Al1 Ga3 In1 N5 [R3m, No. 160] (+0.8% (0001) biaxial strain) was studied in r²SCAN, where its atomic volume equals 12.1 Å^3/atom.